{"formula": "a-InGaZnO4 functionalized with OH at 6.9 groups/nm²", "case": "surface In atom (bonded to 4 O, and to Cl of the adsorbate; 1.3 Å below the adsorbate-free surface's top heavy atom) beside reacted SiMe3Cl (split into C3H9Si (on O) and Cl (on In)), at a coverage of 0.86/nm²", "xc": "HSE06 ΔSCF on r2SCAN+rVV10 geometries", "remark": "its lab check passed, but had no case like this; one small patch, and a learned potential made the glass; the surface is metastable, as it has a lower form; other products may be lower", "core-level In 3d5/2 binding-energy shift (relative to the substrate's own line) [eV]": 0.75}
{"formula": "pristine InP (110) facet", "case": "surface In atom (bonded to 3 P, and to C of the adsorbate; 0.1 Å below the adsorbate-free surface's top heavy atom) beside reacted GaMe3 (split into C2H6Ga (on P) and CH3 (on In)), at a coverage of 0.68/nm²", "xc": "HSE06 ΔSCF on r2SCAN+rVV10 geometries", "remark": "its lab check passed, but had no case like this; other products may be lower", "core-level In 3d5/2 binding-energy shift (relative to the substrate's own line) [eV]": -0.40}